Calculations on Ba$_{2}$NiAs$_{3}$ in Fmmm, no. 69 with hybrid DFT (HSE06) yield a calculated band gap of 0.0 eV.
With hybrid DFT (HSE06), we obtain for BiTiS$_{2}$ in P2/c, no. 13 a calculated band gap of 0.0 eV.
Calculations on Ca$_{3}$Ce$_{2}$HfN$_{6}$ in C2/m, no. 12 with DFT (r2SCAN) yield a calculated band gap of 1.6 eV.
With hybrid DFT (HSE06), we obtain for TbTmO$_{2}$(OH)$_{2}$ in Pm, no. 6 (remark: 4f levels left out) a calculated band gap of 5.7 eV.
Calculations on PaO(PO$_{4}$) in C2/c, no. 15 with hybrid DFT (HSE06) yield a calculated band gap of 5.0 eV.
Calculations on PbMgNiO$_{4}$ in Imma, no. 74 with hybrid DFT (HSE06) yield a calculated band gap of 1.9 eV.
Calculations on LiAgMgCl$_{4}$ in Imma, no. 74 with hybrid DFT (HSE06) yield a calculated band gap of 4.8 eV.
With DFT (r2SCAN), we obtain for Pt$_{4}$CuGa in C2/m, no. 12 a calculated band gap of 0.0 eV.
Calculations on YAu$_{2}$O$_{4}$ in C2/c, no. 15 with hybrid DFT (HSE06) yield a calculated band gap of 1.9 eV.
With hybrid DFT (HSE06), we obtain for cubic LaReCdH6 in F-43m a calculated band gap of 2.6 eV.
Calculations on RbSr$_{2}$BiO$_{5}$ in Immm, no. 71 with hybrid DFT (HSE06) yield a calculated band gap of 2.8 eV.
With hybrid DFT (HSE06), we obtain for As$_{2}$Se$_{2}$S in P$\bar{1}$, no. 2 a calculated band gap of 1.1 eV. In the lab, As2Se2S (amorphous) shows an optical gap of 1.94 eV.
Calculations on La$_{5}$ZnGe$_{3}$ in P6$_{3}$/mcm, no. 193 with DFT (r2SCAN) yield a calculated band gap of 0.0 eV.
With hybrid DFT (HSE06), we obtain for LaZrTa$_{3}$O$_{11}$ in C2, no. 5 a calculated band gap of 5.0 eV.
Calculations on La$_{2}$Ni$_{3}$RhSi$_{4}$ in P$\bar{4}$m2, no. 115 with DFT (r2SCAN) yield a calculated band gap of 0.0 eV.
With hybrid DFT (HSE06), we obtain for HTeO$_{3}$ in Pna2$_{1}$, no. 33 a calculated band gap of 4.0 eV.
Calculations on Ti$_{3}$Al$_{2}$O in P4$_{1}$32, no. 213 with DFT (r2SCAN) yield a calculated band gap of 0.0 eV.
Calculations on Y$_{3}$MgSc$_{3}$Se$_{8}$ in R$\bar{3}$m, no. 166 with hybrid DFT (HSE06) yield a calculated band gap of 0.0 eV.
Calculations on KPbNiF6 in P312 with r2SCAN+U yield a calculated band gap of 0.3 eV.
Calculations on KBBr$_{3}$ in P2$_{1}$/c, no. 14 with hybrid DFT (HSE06) yield a calculated band gap of 5.5 eV.
Calculations on CsUP$_{3}$O$_{11}$ in P2$_{1}$/c, no. 14 with DFT (r2SCAN) yield a calculated band gap of 2.8 eV.
Calculations on Pd$_{3}$SbAs in C2/m, no. 12 with hybrid DFT (HSE06) yield a calculated band gap of 0.0 eV.
Calculations on Lu$_{2}$Co(SO$_{4}$)$_{2}$(TeO$_{3}$)$_{2}$ in P$\bar{1}$, no. 2 with hybrid DFT (HSE06) yield a calculated band gap of 4.6 eV.
Calculations on Na3Sr3Sb2As in P-62m with hybrid DFT (HSE06) yield a calculated band gap of 1.7 eV.
Calculations on FrRbBr2 in R-3m with hybrid DFT (HSE06) yield a calculated band gap of 5.2 eV.
With r2SCAN+rVV10, we obtain for MnSeS in R3m, no. 160 a calculated band gap of 0.2 eV.
Calculations on YPSe$_{2}$S$_{2}$ in P$\bar{1}$, no. 2 with r2SCAN+rVV10 yield a calculated band gap of 1.8 eV.
Calculations on Sc$_{4}$Au$_{3}$Ge in R$\bar{3}$m, no. 166 with DFT (r2SCAN) yield a calculated band gap of 0.0 eV.
With hybrid DFT (HSE06), we obtain for CdAlBO$_{4}$ in I$\bar{4}$, no. 82 a calculated band gap of 4.8 eV.
With hybrid DFT (HSE06), we obtain for TlSn(SO$_{4}$)$_{2}$ in R$\bar{3}$, no. 148 a calculated band gap of 1.4 eV.
With DFT (r2SCAN), we obtain for Sc5Ni2As in I4/mcm a calculated band gap of 0.0 eV.
With hybrid DFT (HSE06), we obtain for NbMnRhGa in F$\bar{4}$3m, no. 216 a calculated band gap of 0.0 eV.